Simulation summary

Crystal, Space group, Theory, Remark, Result
ZrNbSi, No. 129, DFT-r2SCAN, -, formation energy -0.80 eV per atom
FrMnAlF6, No. 74, r2SCAN+U, -, volume 15.4 Å³ per atom
Ti5InGa3, No. 193, DFT-r2SCAN, -, volume 16.6 Å³ per atom
RbErGeBr6, No. 149, DFT-HSE06, 4f levels left out, calculated least direct gap 4.38 eV
Hf6ZnIn2, No. 189, DFT-r2SCAN, -, quadrupole coupling size (In) 331 MHz; highest NQR line (In) 55.1 MHz
Au7P10I, No. 189, DFT-r2SCAN, -, energy above hull 15 meV/atom; cohesive energy 3.46 eV/atom; density 7.96 g/cm³; formation energy with spin-orbit coupling -0.175 eV/atom
Ag3AsSe4, No. 121, r2SCAN+rVV10, -, colour CIELAB (L*) 59; colour CIELAB (a*) -2; colour CIELAB (b*) -7; colour CIELAB (C*) 7
Mg(BF4)2, No. 15, r2SCAN+rVV10 shifted to the HSE06 gap, -, onset of direct absorption at 1 per μm 10.91 eV; calculated onset above band gap 0.27 eV; onset of direct absorption at 10 per μm 11.81 eV; direct absorption at 589 nm 0.00 per μm; efficiency of an ideal solar cell 0.5 μm thick by direct absorption 0.0 %